| formula | case | theory | remark | result |
|---|---|---|---|---|
| free-standing α-Al2O3(11-20) thin film (corundum, R-3c, 6 cation layers) | indices referred to a 4.8 × 4.8 × 13.0 Å cell, 1 O adsorbed as peroxide per 36 Å² surface cell on each side | one-shot HSE06 on r2SCAN+rVV10 orbitals and geometries | not checked against measurements | E_surf (mean of both faces, relative to the crystal and free O2 at 0 K) 2.30 J/m²; energy with respect to the bulk α phase (corundum, R-3c) and gas-phase O2 at 0 K 424.5 meV per cation; energy of the peroxide-bearing film minus that of the bare film and the O2 consumed, per added O 0.376 eV; shift in bulk-based ionization potential from the bare-slab value (averaged over both surfaces) 0.14 eV |
| isolated slab with 10 metal-atom layers built from bulk P42/nmc Hf0.5Zr0.5O2 in the (112) orientation | Miller indices referred to a 3.6 × 3.6 × 5.2 Å cell, alternating Hf and Zr planes, clean surface | r2SCAN on r2SCAN+rVV10 geometries | not checked against measurements; it may have no barrier to the lower form; only metastable | E_surf (mean of both faces) 1.66 J/m²; E − E(bulk monoclinic P21/c) 494.8 meV per cation; absolute electrostatic potential energy difference between the vacuum regions on either side of the slab 0.00 eV |
| a free-standing (110) film of 10 cation layers cut from rock salt (Fm-3m) MgO | 2×2 cell, with 1 NH3 taken up on each face per 50 Å² cell | r2SCAN on r2SCAN+rVV10 geometries | not checked against measurements | E_surf (mean of both faces, relative to the crystal and free NH3 at 0 K) 1.91 J/m²; energy relative to the bulk rock salt (Fm-3m) phase and free NH3 at 0 K 295.1 meV per cation; adsorption energy per NH3 relative to the bare film (negative if favorable) -1.891 eV |
| a free-standing (101) film of 6 cation layers cut from rutile (P42/mnm) TiO2 | at -2% biaxial strain, bare | LDA on r2SCAN+rVV10 geometries | not checked against measurements | E_surf (mean of both faces, relative to the equally strained crystal) 1.40 J/m²; absolute electrostatic potential energy difference between the vacuum regions on either side of the slab 0.00 eV |